Computed values

δ-SrSiO3, H interstitial (H_i)
functional: DD-RSH-CAM
(+/-) charge transition level above the VBM: 6.04 eV
(+/-) charge transition level below the CBM: 2.52 eV

orthorhombic Si2N2O, interstitial Mg diffusion, q=+2
functional: RPA+ on HSE06's orbitals
remark: this method missed its lab check
migration energy E_m parallel to [0 0 1]: 0.71 eV

orthorhombic Ti3Sn7O20 (Cmmm), N-for-O substitution (NO), site 4h at 0.19 0 0.5
functional: r²SCAN with HSE06 band edges
E_ZPL (hole capture, initial charge -1): 1.99 eV
structural relaxation energy after a defect of charge -1 captures a hole: 0.89 eV
mean phonon energy ħω for hole capture at q = -1: 59 meV
lower bound on the HR factor for hole capture at charge -1: 15.0
classical hole capture barrier from the configuration coordinate diagram (initial charge -1): 0.34 eV
emission peak energy for radiative hole capture in charge state -1: 1.10 eV

wurtzite AlN (P63mc), C on N's site next to Li on Al's site
functional: HSE
remark: C_N–Li_Al can rearrange into a lower defect
metastable (+/0) charge transition level above the VBM: 2.06 eV
metastable (+/0) charge transition level below the CBM: 3.54 eV
metastable (0/-) charge transition level above the VBM: 1.06 eV
metastable (0/-) charge transition level below the CBM: 4.53 eV